Calculated properties

clean (-111) facet of m-HfO2, reaction Hf(dmae)2* + Hdmae(g) → Hf(dmae)3* + H* (on O) (dmae = 2-dimethylaminoethoxide) at a top Hf atom (originally bonded to 6 O), 1.31 nm² surface cell by RPBE//r2SCAN+rVV10 (remark: not checked against measurements; a state may be metastable; crowded by its periodic images) → reaction energy of the ligand's uptake 1.25 eV
β-ZrF4(100) + 1 ZrF4 unit, reaction ZrI2* + F* + HI(g) → ZrI3* + HF(g) at the added Zr atom (originally bonded to 6 F), 1.54 nm² surface cell by RPBE//r2SCAN+rVV10 (remark: not checked against measurements) → reaction energy of the ligand's uptake 0.56 eV
InF3(01-12), reaction In(PEt3)* + PEt3(g) → In(PEt3)2* at a top In atom (originally bonded to 6 F), 1.17 nm² cell by ωB97M-V//r2SCAN+rVV10 (remark: not checked against measurements; a state may be metastable; crowded by its periodic images) → reaction energy of the ligand's uptake -0.21 eV
α-PdCl2 (110) surface, reaction Pd(CF3COO)* + Cl* + CF3COOH(g) → Pd(CF3COO)2* + HCl(g) at a top Pd atom (originally bonded to 4 Cl), 1.55 nm² surface cell by HSE06-D3(BJ)//r2SCAN+rVV10 (remark: not checked against measurements) → reaction energy of the ligand's uptake 0.67 eV
(001) facet of SnF4, reaction SnI* + F* + HI(g) → SnI2* + HF(g) at a top Sn atom (originally bonded to 6 F), 1.65 nm² surface cell by HSE06-D3(BJ)//r2SCAN+rVV10 (remark: not checked against measurements; a state may be metastable) → reaction energy of the ligand's uptake 0.44 eV
(110) facet of ZnF2, reaction Zn(NMe3)* + NMe3(g) → Zn(NMe3)2* at a top Zn atom (originally bonded to 5 F), 1.65 nm² surface cell by RPBE//r2SCAN+rVV10 (remark: not checked against measurements; a state may be metastable) → reaction energy of the ligand's uptake 0.45 eV
fivefold site of ScF3(100), reaction Sc(C2H5)2* + F* + Zn(C2H5)2(g) → Sc(C2H5)3* + ZnF(C2H5)(g) at a top Sc atom (originally bonded to 5 F), 1.62 nm² surface cell by r2SCAN+rVV10 (remark: not checked against measurements; includes a rearrangement of the surface) → reaction energy of the ligand's uptake 1.85 eV
GaN(0001) with Cl at three quarters of a monolayer relative to the top Ga layer, reaction Ga(NMe2)* + Cl* + HNMe2(g) → Ga(NMe2)2* + HCl(g) at a top Ga atom (originally bonded to 3 N and 2 Cl), 1.05 nm² surface cell by r2SCAN+rVV10 (remark: not checked against measurements; a state may be metastable; the polar slab has an unscreened field) → reaction energy of the ligand's uptake 2.16 eV
(10-14) facet of MnCl2, reaction Mn* + Cl* + CF3COOH(g) → Mn(CF3COO)* + HCl(g) at a top Mn atom (originally bonded to 5 Cl), 1.58 nm² surface cell by ωB97M-V//r2SCAN+rVV10 (remark: not checked against measurements) → reaction energy of the ligand's uptake 0.10 eV
SrF2(111), reaction Sr(CH3COO)* + F* + CH3COOH(g) → Sr(CH3COO)2* + HF(g) at a top Sr atom (originally bonded to 7 F), 1.29 nm² cell by HSE06-D3(BJ)//r2SCAN+rVV10 (remark: not checked against measurements) → reaction energy of the ligand's uptake 0.02 eV
(111) facet of BaF2, reaction Ba* + F* + C2H6(g) → Ba(C2H5)* + HF(g) at a top Ba atom (originally bonded to 7 F), 1.48 nm² surface cell by rev-vdW-DF2//r2SCAN+rVV10 (remark: not checked against measurements) → reaction energy of the ligand's uptake 3.22 eV
Fe(110) with an adatom, reaction Fe(hfac)* + Hhfac(g) → Fe(hfac)2* + 0.5 H2(g) at the added Fe atom (originally bonded to 4 Fe), 1.44 nm² cell by r2SCAN+rVV10 (remark: not checked against measurements; crowded by its periodic images) → reaction energy of the ligand's uptake -3.38 eV
(110) facet of CuCl, reaction Cu* + CO(g) → Cu(CO)* at a top Cu atom (originally bonded to 3 Cl), 1.60 nm² surface cell by HSE06-D3(BJ)//r2SCAN+rVV10 (remark: not checked against measurements; the whole slab distorted, so it may not be the real surface) → reaction energy of the ligand's uptake -0.81 eV
β-ZrF4(100) with one added ZrF4 unit, reaction Zr(CH3COO)2* + F* + CH3COOH(g) → Zr(CH3COO)3* + HF(g) at the added Zr atom (originally bonded to 6 F), 1.54 nm² cell by RPBE//r2SCAN+rVV10 (remark: not checked against measurements; crowded by its periodic images) → reaction energy of the ligand's uptake 0.26 eV
adatom on Ni(111), reaction Ni* + Htfac(g) → Ni(tfac)* + 0.5 H2(g) (tfac = trifluoroacetylacetonate) at the added Ni atom (originally bonded to 3 Ni), 1.30 nm² surface cell by RPBE//r2SCAN+rVV10 (remark: not checked against measurements) → reaction energy of the ligand's uptake 0.43 eV
NiCl2(10-14) with one added NiCl2 unit, reaction Ni(C2H5)* + Cl* + C2H6(g) → Ni(C2H5)2* + HCl(g) at the added Ni atom (originally bonded to 4 Cl), 1.44 nm² cell by HSE06-D3(BJ)//r2SCAN+rVV10 (remark: not checked against measurements) → reaction energy of the ligand's uptake 1.85 eV